Crystal & Space group & System & Theory & Remark & Result & experiment \\
\hline
potassium sodium cadmium sulfide KNaCdS2 & I-4m2, tetragonal & - & PBEsol & - & cell volume per atom 25 Å^3/atom & - \\
LuScIn intermetallic & P4/nmm, tetragonal & in the unit cell of LaScIn & r²SCAN & - & ρλ product along [001] 21.58 10⁻¹⁶ Ω m² & - \\
Ti4Si3Pd & P4/mmm, tetragonal & - & r2SCAN+SOC & - & cell volume per atom 15 Å^3/atom & - \\
ScAlSi & I41md & - & r²SCAN & doubtful & 300 K lattice-scattering resistivity in the basal plane 35.35 μΩ·cm; phonon-induced electrical resistivity in the c direction at 300 K 36.41 μΩ·cm; electron-phonon coupling constant λ 0.113; mean free path le of conduction electrons at 300 K 19.32 nm & - \\
Ni3Sn4 intermetallic & C2/m, monoclinic & - & LDA & - & DOS within ~0.2 eV of EF 0.404 states/eV per atom & - \\
ordered AlP0.5As0.375Sb0.125 & P3m1, trigonal & -2.25% uniaxial deformation along [11-20] & r2SCAN+SOC & - & cell volume per atom 22 Å^3/atom & - \\
CsRbThSnS4 & P2/m & - & MACE-MPA-0 (machine-learned potential) & - & shear modulus (VRH average) 18.36 GPa; polycrystalline Young's modulus (Hill) 46.75 GPa; ν_VRH 0.273; longitudinal acoustic velocity (polycrystalline average) 3.577 km s⁻¹; aggregate shear-wave velocity VS 1.998 km s⁻¹; Debye temperature from elastic wave velocities 209.8 K & - \\
Cs3NaAu4 & Pm-3m & - & PET-MAD-S 1.6 (machine-learned potential) & - & softest optical mode frequency at q = 0 (negative if unstable) -51.02 cm⁻¹ & - \\
scandium selenide ScSe & P-6m2, hexagonal & - & LAK & - & calculated band gap 0.0 eV & - \\
PdO2F & C2221 & on the lattice of NiO2F & PET-OMat-S (machine-learned potential) & - & softest optical mode frequency at q = 0 (negative if unstable) 119.8 cm⁻¹ & - \\
CaAu5 & F-43m & on the lattice of SrAu5 & HSE06 & - & calculated band gap 0.0 eV & unstrained CaAu5 (AuBe5 type, F-43m): band gap = 0 eV (a metal, no gap) \\
tin zinc selenide SnZnSe2 & P63mc, hexagonal & - & rVV10 & - & ΔEf -0.5 eV atom⁻¹ & - \\
In3Al2NAs4 & Imm2, orthorhombic & - & SevenNet-l3i5 (machine-learned potential) & - & cell volume per atom 24 Å^3/atom & - \\
α′-Ag3In & - & +0.5% uniaxial deformation along [111] & BEEF-vdW & doubtful: the k-mesh, or the interpolation on it, may be too coarse & softest optical mode frequency at q = 0 (negative if unstable) 82.73 cm⁻¹ & - \\
Mg2Cd2Zn2SO5 & C2, monoclinic & - & PBEsol & - & aggregate shear-wave velocity VS 2.366 km s⁻¹; Debye temperature from elastic wave velocities 326.6 K & - \\
MgHg2S3 & Cc & +1.2% uniaxial strain along [010] & PBEsol & - & calculated Eg (direct) 0.581 eV & - \\